With r2SCAN+U+rVV10, we obtain for Br6 Cu1 Ra2 (space group P21/c) a site moments (Cu) of 0.49 μB.